clean NiSi(010) surface (indexed in Pnma with b as the shortest axis), surface Ni atom (bonded to 4 Si, and to Ga of the adsorbate; 0.1 Å below the adsorbate-free surface's top heavy atom) beside reacted GaMe3 (split into CH3Ga (on Ni and Si) and 2 × CH3 (on Si)), 0.89 nm⁻² coverage by r²SCAN ΔSCF on r²SCAN+rVV10 geometries (remark: its lab check passed, but had no case like this; the thin slab distorts; the surface is metastable, as it has a lower form; other products may be lower) -> Ni 2p3/2 CLS relative to the substrate component -0.57 eV, initial-state term of ΔE_B(Ni 2p3/2) relative to the substrate line -0.62 eV, relaxation contribution to the Ni 2p3/2 chemical shift with respect to the substrate peak 0.05 eV